First-principles data

We ran ωB97M-V//r2SCAN+rVV10 with a CCSD(T) cluster correction on the reaction Si2H6(g) + H* → SiH3* + SiH4(g) (exchange with a surface group; the molecule's Si atom gives one of its own H atoms to the leaving group, and takes the surface's) at a surface Si atom on Si(110) surface covered with adsorbed hydrogen (cell cross-section 1.25 nm² parallel to the surface) (remark: not checked against measurements) and found that its adsorption energy before reaction, E(adsorbed) − E(separated) is -0.27 eV, its energy of reaction between isolated reactants and isolated products is -0.26 eV, its reaction energy to the adsorbed product state, referenced to the separated reactants, before desorption is -0.45 eV and its product desorption energy is 0.19 eV.